Task: estimate the DFT-r2SCAN result for La3CoInS7 (P63) (at 300 K).
Answer: a-axis lattice thermal conductivity 0.87 W m-1 K-1, κ_lat (b axis) 0.87 W m-1 K-1 and lattice thermal conductivity along the c axis 1.4 W m-1 K-1

Task: estimate the r2SCAN+U+rVV10 result for beta-TiBr3 (T = 300 K).
Answer: lattice heat conductivity 3.7 W m-1 K-1, isotopically pure lattice thermal conductivity 3.7 W m-1 K-1, lattice thermal conductivity including grain-boundary scattering (100 nm grains) 3.0 W m-1 K-1, lattice thermal diffusivity (D_lat) 2.7 mm²/s, volumetric heat capacity at constant volume 1.37 MJ/(m³ K) and heat-capacity-weighted relative anharmonic linewidth (% of phonon frequency) 2.8

Q: What does r2SCAN+U give for SrV2(P2O7)2 (P-1) (T = 600 K)?
A: The lattice heat conductivity is 1.7 W m-1 K-1, the isotopically pure lattice thermal conductivity is 1.7 W m-1 K-1, the lattice thermal conductivity including grain-boundary scattering (100 nm grains) is 1.7 W m-1 K-1, the lattice thermal diffusivity (D_lat) is 0.60 mm²/s, the volumetric heat capacity at constant volume is 2.87 MJ/(m³ K) and the heat-capacity-weighted relative anharmonic linewidth (% of phonon frequency) is 4.7.

Q: What does DFT-r2SCAN give for La2MnCuAs2O2 (P-4m2) (T = 600 K) (remark: metallic, and in good metals electrons carry most of the heat; the lattice part leaves out scattering by electrons, so may be too high)?
A: The lattice heat conductivity is 2.9 W m-1 K-1, the isotopically pure lattice thermal conductivity is 2.9 W m-1 K-1, the lattice thermal conductivity including grain-boundary scattering (100 nm grains) is 2.3 W m-1 K-1, the lattice thermal diffusivity (D_lat) is 1.3 mm²/s, the volumetric heat capacity at constant volume is 2.17 MJ/(m³ K) and the heat-capacity-weighted relative anharmonic linewidth (% of phonon frequency) is 4.7.

Task: estimate the DFT-r2SCAN result for YMoN3 (Pmc21) (T = 600 K).
Answer: a-axis lattice thermal conductivity 4.0 W m-1 K-1, κ_lat (b axis) 3.4 W m-1 K-1 and lattice thermal conductivity along the c axis 2.8 W m-1 K-1

Task: estimate the DFT-r2SCAN result for MgHgZn2S4 (I-42m) (T = 300 K).
Answer: lattice heat conductivity 3.7 W m-1 K-1, isotopically pure lattice thermal conductivity 3.8 W m-1 K-1, lattice thermal conductivity including grain-boundary scattering (100 nm grains) 2.0 W m-1 K-1, lattice thermal diffusivity (D_lat) 2.1 mm²/s, volumetric heat capacity at constant volume 1.72 MJ/(m³ K) and heat-capacity-weighted relative anharmonic linewidth (% of phonon frequency) 1.8

Task: estimate the DFT-r2SCAN result for BaMgSn (Pnma) (T = 300 K).
Answer: lattice heat conductivity 2.3 W m-1 K-1, isotopically pure lattice thermal conductivity 2.4 W m-1 K-1, lattice thermal conductivity including grain-boundary scattering (100 nm grains) 1.6 W m-1 K-1, lattice thermal diffusivity (D_lat) 1.9 mm²/s, volumetric heat capacity at constant volume 1.23 MJ/(m³ K) and heat-capacity-weighted relative anharmonic linewidth (% of phonon frequency) 1.3

Task: estimate the DFT-r2SCAN result for LiCuO2 (C2/m) (at 300 K).
Answer: lattice heat conductivity 16 W m-1 K-1, isotopically pure lattice thermal conductivity 16 W m-1 K-1, lattice thermal conductivity including grain-boundary scattering (100 nm grains) 12 W m-1 K-1, lattice thermal diffusivity (D_lat) 4.6 mm²/s, volumetric heat capacity at constant volume 3.36 MJ/(m³ K) and heat-capacity-weighted relative anharmonic linewidth (% of phonon frequency) 3.7